| crystal | symmetry | system | functional | remark | result |
|---|---|---|---|---|---|
| HfRuIrAl | F-43m | +2% uniaxial strain along [111] | LDA | - | mean atomic volume 14.9 Å³/atom |
| Nb5Pt | Cmmm | - | LDA | doubtful: it includes the strain energy of another functional's geometry | enthalpy of formation -0.24 eV atom⁻¹ |
| L10 PtV | - | uniaxially strained by -1% along [001] | PET-OMat-S (machine-learned potential) | - | lowest optical-branch frequency at the BZ center (negative for an imaginary mode) 169.1 cm^-1 |
| Lu3MgN | Pm-3m | - | PBEsol | - | D(E) averaged from about 0.2 eV below to about 0.2 eV above EF 1.071 states/eV per atom; Voigt–Reuss–Hill shear modulus 51.18 GPa; Young's modulus (Voigt–Reuss–Hill average) 127.6 GPa; C11 134.6 GPa; C12 58.49 GPa; C44 62.43 GPa |
| Au2Sr4N | I4/mmm | - | HISS | - | D(E) averaged from about 0.2 eV below to about 0.2 eV above EF 0.365 states/eV per atom |
| Au3Ni | P6_3/mmc | - | OFR2 | - | D(E) averaged from about 0.2 eV below to about 0.2 eV above EF 0.611 states/eV per atom; relative total energy (P4/mmm phase taken as zero) 52.07 meV atom⁻¹ |
| La3LuO6 | P3m1 | - | r²SCAN+SOC | - | mean atomic volume 15.5 Å³/atom |
| CdHOF | Pmn2_1 | - | HSE06 | - | calculated energy band gap 3.73 eV |